First-principles data

| crystal | symmetry | method | vertical energy gap from the conduction band edge to the next band up [eV] | smallest energy separation to the next band among states near the valence band maximum [eV] | minimum eigenvalue of the hole effective-mass tensor [m_e] | maximum eigenvalue of the hole effective-mass tensor [m_e] | energy separation between the VBM and the opposite-spin valence band edge [eV] | VB1–VB2 splitting at the VBM [eV] |
|---|---|---|---|---|---|---|---|---|
| GaOF | Pnma | r2SCAN | 2.01 | 0.00 | 0.93 | 13.73 | 0.00 | 0.08 |
| quicklime | P63/mmc | r2SCAN | 3.18 | 0.87 | 0.41 | 3.11 | 0.00 | 1.09 |
| VGaI2Br | Cmcm | r2SCAN+rVV10 | 0.30 | 0.00 | 1.34 | 2.14 | 1.19 | 0.16 |
| BeZnO2 | I-42d | r2SCAN | 2.97 | 0.13 | 1.54 | 2.26 | 0.00 | 0.20 |
| Ag3DyTe3 | R-3 | r2SCAN+rVV10 | 0.67 | 0.00 | 0.35 | 0.72 | 0.00 | 0.00 |
| Sr3As2S6 | C2/c | r2SCAN | 0.23 | 0.35 | 0.40 | 2.74 | 0.00 | 0.47 |
| BaPr2Lu2O7 | Cmc21 | r2SCAN+rVV10 | 0.17 | 0.00 | 0.78 | 35.9 | 0.00 | 0.06 |
| IrTb6I10 | P-1 | r2SCAN+rVV10 | 0.91 | 0.01 | 1.39 | 7.96 | 0.05 | 0.38 |
| TlHo2As3O12 | C2/c | r2SCAN+rVV10 | 0.86 | 0.00 | 3.89 | 17.66 | 0.00 | 0.01 |
| Ge5O(AsO4)6 | R-3 | r2SCAN+rVV10 | 1.84 | 0.00 | 3.76 | 9.86 | 0.00 | 0.00 |
| ZnBeS2 | Pca21 | r2SCAN | 0.13 | 0.00 | 0.84 | 1.47 | 0.00 | 0.02 |
| gallium trichloride | Cmce | r2SCAN | 0.55 | 0.00 | 2.78 | 29.45 | 0.00 | 0.02 |